DFT-r2SCAN predicts that intermetallic LaPd2Ga(11-20) surface (space group P6_3/mmc) (d_slab = 11.0 Å) has a mean nearest-neighbour distance of 2.689 Å, a distance between the top and bottom atomic planes of the slab of 8.882 Å and a shortest interatomic distance d_min of 2.543 Å.
DFT-r2SCAN gives the (001) face of SrRh2As2 (strontium rhodium arsenide) (space group P2_1/c) (d_slab = 12.6 Å) a mean nearest-neighbour distance of 2.541 Å, a distance between the top and bottom atomic planes of the slab of 11.63 Å and a shortest interatomic distance d_min of 2.322 Å.
DFT-r2SCAN predicts that the (11-20) face of Ba2AuSi (barium gold silicide) (space group R3m) (d_slab = 6.7 Å) has a mean nearest-neighbour distance of 2.881 Å, a distance between the top and bottom atomic planes of the slab of 4.697 Å and a shortest interatomic distance d_min of 2.479 Å.
DFT-r2SCAN predicts that the (010) face of Hf2ZrTiN2 (hafnium zirconium titanium nitride) (space group Amm2) (d_slab = 3.7 Å) has a mean nearest-neighbour distance of 2.134 Å, a distance between the top and bottom atomic planes of the slab of 2.827 Å and a shortest interatomic distance d_min of 2.084 Å.
r2SCAN+D3(BJ) gives a freestanding sheet of BiSb3SeTe5 (space group Cm) (thickness 1 layer) a mean nearest-neighbour distance of 2.935 Å, a z_max − z_min of the atomic positions of 7.518 Å, a length of lattice vector a of 4.251 Å and a lattice parameter b of 7.365 Å.
DFT-r2SCAN predicts that intermetallic TiIrPdCu(110) surface (space group F-43m) (d_slab = 4.3 Å) has a mean nearest-neighbour distance of 2.510 Å, a distance between the top and bottom atomic planes of the slab of 2.295 Å and a shortest interatomic distance d_min of 2.464 Å.
DFT-r2SCAN predicts that the (100) surface of Pd2NiAu3Sn6 (space group C2/m) (10.8 Å film) has a mean nearest-neighbour distance of 2.693 Å, a distance between the top and bottom atomic planes of the slab of 9.390 Å and a shortest interatomic distance d_min of 2.624 Å.
DFT-r2SCAN gives the (010) face of RuBiAs (ruthenium bismuth arsenide) (space group P2_1/c) (d_slab = 6.4 Å) a mean nearest-neighbour distance of 2.458 Å, a distance between the top and bottom atomic planes of the slab of 5.277 Å and a shortest interatomic distance d_min of 2.326 Å.
DFT-r2SCAN predicts that intermetallic TaNbWMo3(100) surface (space group P2_1/m) (d_slab = 13.5 Å) has a mean nearest-neighbour distance of 2.713 Å, a distance between the top and bottom atomic planes of the slab of 11.35 Å and a shortest interatomic distance d_min of 2.674 Å.
DFT-r2SCAN gives a freestanding sheet of Ge4S6TeSe a mean nearest-neighbour distance of 2.434 Å, a z_max − z_min of the atomic positions of 3.510 Å, a length of lattice vector a of 3.425 Å, a lattice parameter b of 12.27 Å, an average distance between Se and its 3 nearest neighbours of 2.528 Å and an average distance between Te and its 3 nearest neighbours of 2.856 Å.
DFT-r2SCAN gives In3As2Sb(110) surface (space group Cmc2_1) (d_slab = 4.3 Å) a mean nearest-neighbour distance of 2.624 Å, a distance between the top and bottom atomic planes of the slab of 3.863 Å and a shortest interatomic distance d_min of 2.587 Å.
DFT-PBEsol gives the (100) surface of Co3Al2B2 (space group Cmmm) (5.8 Å film) a mean nearest-neighbour distance of 2.091 Å and a shortest interatomic distance d_min of 1.750 Å.
r2SCAN+rVV10 gives a freestanding sheet of LiCrBr4 (lithium chromium bromide) (space group P2/m) (3L) a mean nearest-neighbour distance of 2.531 Å, a z_max − z_min of the atomic positions of 15.04 Å and an average interlayer distance d of 6.071 Å.
DFT-r2SCAN predicts that the (100) face of CaCu2P2 (calcium copper phosphide) (space group P4/nmm) (d_slab = 4.0 Å) has a mean nearest-neighbour distance of 2.408 Å, a distance between the top and bottom atomic planes of the slab of 2.660 Å and a shortest interatomic distance d_min of 2.261 Å.
DFT-r2SCAN gives the (10-11) face of Li2BaCd2Ge2 (lithium barium cadmium germanide) (space group R-3m) (d_slab = 11.7 Å) a mean nearest-neighbour distance of 2.779 Å, a distance between the top and bottom atomic planes of the slab of 10.95 Å and a shortest interatomic distance d_min of 2.612 Å.
DFT-r2SCAN gives LaFe2PN(100) surface (space group Cmcm) (d_slab = 5.6 Å) a mean nearest-neighbour distance of 2.022 Å, a distance between the top and bottom atomic planes of the slab of 3.918 Å and a shortest interatomic distance d_min of 1.712 Å.